First-principles data

RhO2 in P4_2/mnm, #136 | r2SCAN meta-GGA (remark: the magnetic order is undecided) | net magnetization 0.2 μ_B/atom
Na2MgH4 in I4/mmm, #139 | r²SCAN+rVV10 | net magnetization 0.0 μ_B/atom
Ra3RuO6 in C2/m, #12 | r2SCAN meta-GGA (remark: the magnetic order is undecided) | net magnetization 0.2 μ_B/atom
NaCaAs3O9 in P-1 | r²SCAN+rVV10 | net magnetization 0.0 μ_B/atom
ScZr3N4 in C2/m, #12 | r2SCAN meta-GGA | net magnetization 0.0 μ_B/atom
MnFe2Co3 in P4/mmm, #123 | revTPSS | net magnetization 2.3 μ_B/atom
Ti6O in P-31c, #163 | r2SCAN meta-GGA | net magnetization 0.0 μ_B/atom
CsBaF3 in R3c, #161 | r²SCAN+rVV10 | net magnetization 0.0 μ_B/atom